Computed values

According to r2SCAN+rVV10, MoO2Cl2 adsorbed on a full inhibitor layer of hexafluoroacetylacetone (enol) (bound by Hhfac → C5HO2F6* + ½ H2; 2.8 per nm²) on clean (100)-oriented TiN surface (supercell area of 1.78 nm²) (remark: not checked against measurements; its electronic state is in doubt) has a molecular ΔE_ads (negative for binding) of -0.41 eV. According to rev-vdW-DF2//r2SCAN+rVV10, (cyclopentadienyl)tris(dimethylamido)hafnium adsorbed on a full inhibitor layer of benzenethiol (bound by PhSH → C6H5* + S* + ½ H2; 2.0 per nm²) on pristine W(110) (supercell area of 1.48 nm²) (remark: not checked against measurements) has a molecular ΔE_ads (negative for binding) of -0.89 eV. At the rev-vdW-DF2//r2SCAN+rVV10 level, H2 adsorbed on a full inhibitor layer of 3-hexyne (bound by hexyne → C6H9* + ½ H2; 2.7 per nm²) on pristine Cu(111) (supercell area of 1.48 nm²) (remark: r2SCAN+rVV10 missed its lab check on layers' densities and losses) shows a molecular ΔE_ads (negative for binding) of -0.05 eV. At the optB88-vdW//r2SCAN+rVV10 level, Mo(CO)6 adsorbed on a full inhibitor layer of benzenethiol (bound by PhSH + OH* → C6H5S* + H2O; 2.7 per nm²), less one molecule per cell, on amorphous Al2O3 with 7.2 OH per nm² (1.11 nm² cell) (remark: not checked against measurements; a better pose may have been missed; one patch of a glass that a learned potential made; the slab has a lower form) shows a molecular ΔE_ads (negative for binding) of -0.82 eV. At the optB88-vdW//r2SCAN+rVV10 level, tricarbonyl(cycloheptatriene)molybdenum adsorbed on a full inhibitor layer of butylphosphonic acid (bound by BuPO3H2 → PC4H10O3* + ½ H2; 5.9 per nm²) on pristine Mo(110) (supercell area of 1.54 nm²) (remark: not checked against measurements) shows a molecular ΔE_ads (negative for binding) of -0.63 eV. At the HSE06-D3(BJ)//r2SCAN+rVV10 level, tricarbonyl(trimethylenemethane)ruthenium adsorbed on a full inhibitor layer of aniline (bound by aniline + OH* → C6H6N* + H2O; 2.7 per nm²), less one molecule per cell, on amorphous TiO2 with 4.1 OH per nm² (1.46 nm² cell) (remark: not checked against measurements; one patch of a glass that a learned potential made) shows a molecular ΔE_ads (negative for binding) of -0.85 eV. According to ωB97M-V//r2SCAN+rVV10, HfCl4 adsorbed on a full inhibitor layer of benzoic acid (bound by PhCOOH + NH2* → C7H5O2* + NH3; 4.3 per nm²) on amorphous Si3N4 with 4.3 NH2 and 4.3 NH per nm² (1.16 nm² cell) (remark: not checked against measurements; one patch of a glass that a learned potential made; the slab has a lower form) has a molecular ΔE_ads (negative for binding) of -0.49 eV. According to r2SCAN+rVV10, aniline adsorbed on amorphous InGaZnO4 surface bearing 6.9 OH groups per nm² (supercell area of 1.16 nm²) (remark: not checked against measurements; one patch of a glass that a learned potential made; the slab has a lower form) has a molecular ΔE_ads (negative for binding) of -1.28 eV. According to HSE06-D3(BJ)//r2SCAN+rVV10, benzotriazole adsorbed on amorphous SiO2 with 4.1 OH per nm² (1.45 nm² cell) (remark: not checked against measurements; one patch of a glass that a learned potential made; the slab has a lower form) has a molecular ΔE_ads (negative for binding) of -1.55 eV. At the r2SCAN+rVV10 level, tricarbonyl(1,3-cyclohexadiene)ruthenium adsorbed on a full inhibitor layer of butanal (bound by butanal → C4H7O* + ½ H2; 3.8 per nm²), less one molecule per cell, on pristine Ru(0001) (supercell area of 1.57 nm²) (remark: not checked against measurements; it binds more strongly between the inhibitors; the inhibitors move aside, over an unknown barrier) shows a molecular ΔE_ads (negative for binding) of -0.74 eV. At the r2SCAN+rVV10 level, butanethiol adsorbed on pristine Ir(111) (supercell area of 1.02 nm²) shows a molecular ΔE_ads (negative for binding) of -1.95 eV. According to rev-vdW-DF2//r2SCAN+rVV10, tetrakis(tert-butoxo)hafnium adsorbed on a full inhibitor layer of butylphosphonic acid (bound by BuPO3H2 + OH* → PC4H10O3* + H2O; 3.3 per nm²), less one molecule per cell, on amorphous HfO2 surface bearing 6.7 OH groups per nm² (supercell area of 1.19 nm²) (remark: not checked against measurements; crowded by its periodic images; one patch of a glass that a learned potential made) has a molecular ΔE_ads (negative for binding) of -1.07 eV. According to r2SCAN+rVV10, tetrakis(dimethylamido)hafnium adsorbed on a full inhibitor layer of butylphosphonic acid (bound by BuPO3H2 → PC4H10O3* + H*; 3.8 per nm²) on bare (001) face of TiSi2 in the C54 structure (Strukturbericht notation) (supercell area of 1.57 nm²) (remark: not checked against measurements; the slab has a lower form) has a molecular ΔE_ads (negative for binding) of -0.85 eV. At the r2SCAN+rVV10 level, MoO2Cl2 adsorbed on a full inhibitor layer of (dimethylamino)trimethylsilane (bound by SiMe3(NMe2) + H* → SiC3H9* + C2H7N; 3.0 per nm²), less one molecule per cell, on hydroxylated m-ZrO2(-111), bridging OH coverage 4.5 nm⁻² (supercell area of 1.33 nm²) (remark: not checked against measurements; includes a rearrangement of the surface) shows a molecular ΔE_ads (negative for binding) of -1.94 eV. At the rev-vdW-DF2//r2SCAN+rVV10 level, (ethylcyclopentadienyl)(pyrrolyl)ruthenium adsorbed on amorphous Ta2O5 with 4.7 OH per nm² (1.27 nm² cell) (remark: not checked against measurements; one patch of a glass that a learned potential made; the slab has a lower form) shows a molecular ΔE_ads (negative for binding) of -1.77 eV. According to rev-vdW-DF2//r2SCAN+rVV10, tricarbonyl(trimethylenemethane)ruthenium adsorbed on a full inhibitor layer of bis(dimethylamino)dimethylsilane (bound by SiMe2(NMe2)2 + H* → SiC4H12N* + C2H7N; 1.9 per nm²) on disordered RuO2 layer on Ru(0001), with 3.8 OH per nm² (a model of ruthenium's native oxide) (1.57 nm² cell) (remark: not checked against measurements; its electronic state is in doubt; one patch of a glass that a learned potential made) has a molecular ΔE_ads (negative for binding) of -0.47 eV. At the r2SCAN+rVV10 level, aniline adsorbed on GaN(0001), with OH on three in four of the top Ga atoms and H2O on the rest (1.05 nm² cell) (remark: not checked against measurements; the polar slab has an unscreened field; the slab has a lower form) shows a molecular ΔE_ads (negative for binding) of -0.75 eV. According to ωB97M-V//r2SCAN+rVV10, bis(cyclopentadienyl)ruthenium adsorbed on AlN(0001), with NH2 on three in four of the top Al atoms and NH3 on the rest (1.00 nm² cell) (remark: not checked against measurements; the polar slab has an unscreened field) has a molecular ΔE_ads (negative for binding) of -0.65 eV.